First-principles data

Within HSE06 on r²SCAN+rVV10 geometries, a free-standing ZrO2 slab (parent phase: polar orthorhombic Pca21, orientation: (001), cation layers: 6) (c is the polar axis, 1 O per 27 Å² exchanged for F on each surface (2 F per O), faces assigned from the as-cleaved polarization) (remark: not checked against measurements; the film left that phase as it relaxed, and what it became depends on the search; the k-mesh can miss a band edge) is found to have an ionization energy at the positive polar face of 8.91 eV, an IP (P⁻ surface) of 8.91 eV, an E_ea (positively polarised face) of 3.58 eV, an electron affinity χ of the negatively poled surface of 3.58 eV and a calculated band gap E_g (counting any surface states) of 5.33 eV.
Within r²SCAN+rVV10, a freestanding (101)-oriented tetragonal HfO2 (P42/nmc) thin film with a thickness of 5 cation layers (top and bottom surfaces each with 5 H2O added per 45 Å², Miller indices of the 3.6 × 3.6 × 5.2 Å cell) (remark: not checked against measurements; it may have no barrier to the lower form; some molecules are loosely bound and turn easily; sensitive to the arrangement of H; only metastable; the k-mesh can miss a band edge) is found to have an ionisation potential averaged over the two faces of 6.63 eV, an electron affinity χ (two-surface average) of 1.80 eV and a calculated band gap E_g (counting any surface states) of 4.84 eV.
a freestanding (111)-oriented monoclinic Hf0.5Zr0.5O2 (P21/c) thin film with a thickness of 5 cation layers (Hf/Zr in alternate layers, double-sided adsorption, 5 H2O per side, cell area 49 Å²) was studied in r²SCAN+rVV10 (remark: not checked against measurements; some molecules are loosely bound and turn easily; sensitive to the arrangement of H; the k-mesh can miss a band edge), where its ionization potential (IP) at the face with the higher vacuum level equals 5.49 eV, its surface ionization potential on the side where the vacuum level lies lower equals 5.40 eV, its electron affinity (EA) at the higher-vacuum-level face equals 1.09 eV, its electron affinity (E_vac − E_C), lower-E_vac surface equals 1.00 eV and its calculated band gap E_g (counting any surface states) equals 4.41 eV.